Simulation summary

[DFT (PBEsol)] B1 SiC, +1.2% uniaxial strain along [111]: density of electronic states g(E) within roughly 0.2 eV on either side of the Fermi level = 0.155 states/eV per atom, mean Fermi speed = 5.142 10⁵ m/s, total energy per atom referenced to zero strain = 2.694 meV/atom, σ (uniaxial, tension positive) = 8.077 GPa
[DFT (PBEsol)] Sr2TiNbO6 (P4/mmm), +1.2% uniaxial strain along [001]: density of electronic states g(E) within roughly 0.2 eV on either side of the Fermi level = 0.191 states/eV per atom, total energy per atom referenced to zero strain = 1.635 meV/atom, σ (uniaxial, tension positive) = 3.596 GPa
[DFT (PBEsol)] RbCuAl2O4 (#187), at 9 GPa: density of electronic states g(E) within roughly 0.2 eV on either side of the Fermi level = 0.165 states/eV per atom
[DFT (r2SCAN)] Ir2NiCu (#187): density of electronic states g(E) within roughly 0.2 eV on either side of the Fermi level = 0.912 states/eV per atom, mean Fermi speed = 3.309 10⁵ m/s, DOS spin polarization near E_F = -41.31 %, highest spin moment of any atom = 1.036 μ_B
[DFT (LDA)] Fe7Pd (#65), +2% uniaxial strain along [100], other dimensions held: density of electronic states g(E) within roughly 0.2 eV on either side of the Fermi level = 0.948 states/eV per atom, DOS spin polarization near E_F = -5.62 %, highest spin moment of any atom = 2.733 μ_B
[optB86b-vdW] LiCu4PAs2 (#123), at 8 GPa: density of electronic states g(E) within roughly 0.2 eV on either side of the Fermi level = 0.338 states/eV per atom
[WC] Sc2GaP3 (#187): density of electronic states g(E) within roughly 0.2 eV on either side of the Fermi level = 0.238 states/eV per atom
[DFT (PBEsol)] CuCo2CrO4 (C2/m), -1% biaxial strain in the (001) plane: density of electronic states g(E) within roughly 0.2 eV on either side of the Fermi level = 0.236 states/eV per atom, DOS spin polarization near E_F = 19.02 %, highest spin moment of any atom = 3.269 μ_B, total energy per atom referenced to zero strain = 2.602 meV/atom, average of the two in-plane principal stresses (tension taken as positive) = -3.815 GPa
[revPBE] CoPtNi2Al4 (#139): density of electronic states g(E) within roughly 0.2 eV on either side of the Fermi level = 0.474 states/eV per atom, DOS spin polarization near E_F = -20.22 %, highest spin moment of any atom = 0.875 μ_B
[AM05+SOC] B2 TiPt (#221), at 6 GPa: density of electronic states g(E) within roughly 0.2 eV on either side of the Fermi level = 1.335 states/eV per atom, mean Fermi speed = 3.878 10⁵ m/s
[DFT (PBEsol)] Ta2NbC3 (I4/mmm): density of electronic states g(E) within roughly 0.2 eV on either side of the Fermi level = 0.277 states/eV per atom
[DFT (PBE)] MnFeTe2 (#164), +1% uniaxial strain along [0001] (remark: doubtful): density of electronic states g(E) within roughly 0.2 eV on either side of the Fermi level = 0.467 states/eV per atom, DOS spin polarization near E_F = 37.28 %
[AM05] CsCl-type HfRu: density of electronic states g(E) within roughly 0.2 eV on either side of the Fermi level = 0.214 states/eV per atom, mean Fermi speed = 6.168 10⁵ m/s, polarization-averaged intraband plasma energy = 4.085 eV, directionally averaged resistivity–mean free path product = 23.65 10⁻¹⁶ Ω m²
[DFT (LDA)] TiRhAl2 (I4/mmm): density of electronic states g(E) within roughly 0.2 eV on either side of the Fermi level = 0.990 states/eV per atom, mean Fermi speed = 2.038 10⁵ m/s, DOS spin polarization near E_F = 69.83 %, highest spin moment of any atom = 0.954 μ_B
[MS2] ZrHfCN (#160): density of electronic states g(E) within roughly 0.2 eV on either side of the Fermi level = 0.230 states/eV per atom, mean Fermi speed = 8.874 10⁵ m/s
[DFT (LDA)] Mg2PbP2 (#115): density of electronic states g(E) within roughly 0.2 eV on either side of the Fermi level = 0.450 states/eV per atom, c11 = 90.71 GPa, c12 = 50.21 GPa, c13 = 37.70 GPa, c33 = 130.0 GPa, c44 = -2.23 GPa